Computed values

Compound  Case  Method  Remark  Result
m-hafnium(IV) oxide  Hf-site Mn (Mn$_{\mathrm{Hf}}$), total magnetic moment 5 μB for q = +2 and 4 μB for q = +1  DD-r2SCAN  the spin is unsure; the host also self-traps holes; from an extrapolated curve; such barriers missed their lab check, and real ones can be far lower  classical h⁺ capture barrier (CCD curve crossing, q$_{initial}$ = +1) 0.03 eV; activation barrier for capture of a hole at charge +1, Marcus model 0.03 eV
CaTiO$_{3}$ perovskite with 2 Y on Ca sites and 1 calcium vacancy per 8 f.u.  lowest in energy of the configurations tested, no applied stress, space group Pm  HSE06 on r2SCAN+rVV10 geometries  not checked against measurements  computed electronic band gap 4.14 eV
an O vacancy near the interface of amorphous HfO2 on amorphous InGa3Zn2O8  0.1 Å into the amorphous HfO2 from interface 2, at a site bonded to 2 Hf + 1 In + 1 Zn  TASK  one site in one model; one charge is only metastable; the defect moves or rebonds away from this site; not converged with the cell's size; a lower structure may be missing; the same calculation in HSE06 missed its lab check  Fermi level above the amorphous InGa$_{3}$Zn$_{2}$O$_{8}$ VBM at which charge states +2 and +1 have equal formation energy 4.25 eV; Fermi level above the amorphous InGa$_{3}$Zn$_{2}$O$_{8}$ VBM at which charge states +2 and 0 have equal formation energy 3.09 eV
Si at the Σ11 (113)[1-10] symmetric tilt grain boundary in bcc Mo  substituting for Mo, 3.04 solute atoms per nm²  r2SCAN + Landauer transport  this method missed its lab check on pure metals' clean boundaries; may not be converged  additional specific resistance due to the solute 0.267 fΩ m²; AR 1.12 fΩ m²; mean reflection coefficient for electrons 57.9 %; ballistic Landauer conductance per unit area 0.5143 ×10¹⁵ S/m²
polar o-ZrO$_{2}$ with 12.5% of the cations replaced by Gd and 3.12% of the O sites left vacant as compensation  zero external stress, single Zr$_{28}$Gd$_{4}$O$_{62}$ SQS cell, concerted ferroelectric switching via tetragonal geometry  r2SCAN+rVV10  not checked against measurements; a more distorted form of the stress-free polar phase is lower; the tetragonal structure is distorted; the reversed state isn't stable  energy barrier to the tetragonal phase 6.0 meV per formula unit
non-crystalline InGaZnO$_{4}$  O atom (neighbours Ga at 1.92 Å (which has 5 O), Zn at 1.92 Å (3 O), Zn at 1.97 Å (4 O); 3.32 Å from the defect) at an O vacancy (charge 0; the missing O was bonded to 1 In, 1 Ga and 2 Zn; nearest metals Ga at 1.8 Å, In at 2.3 Å, Zn at 2.5 Å, Zn at 2.5 Å and Zn at 3.2 Å)  LAK on r2SCAN geometries  such values missed their lab check; a learned potential made the glass  ¹⁷O QCC (C_Q) 2.74 MHz; quadrupole asymmetry parameter η 0.73
gas-phase dissociative ionization e⁻ + GeF4(NCMe) → GeF4⁺ + MeCN + 2 e⁻  NCMe: acetonitrile  PBE0-D3(BJ)//ωB97X-D3(BJ)  not checked against measurements  thermodynamic threshold (T = 0 K) 14.84 eV
non-crystalline Ga$_{2}$O$_{3}$  O atom (of a hydroxyl; neighbours Ga at 1.88 Å (which has 5 O), Ga at 2.08 Å (6 O); H at 0.968 Å; 0.97 Å from the defect) at interstitial H (charge -1; as a hydroxyl; nearest metals Ga at 2.4 Å, Ga at 2.4 Å, Ga at 2.8 Å, Ga at 3.2 Å and Ga at 3.4 Å)  LAK on r2SCAN geometries  such values missed their lab check; a learned potential made the glass; metals trap two of the electrons, and in HSE06 such forms are almost never as stable as charge +1; includes a lasting rearrangement of the glass; the sign means little, as η is near 1  ¹⁷O QCC (C_Q) -6.75 MHz; quadrupole asymmetry parameter η 0.94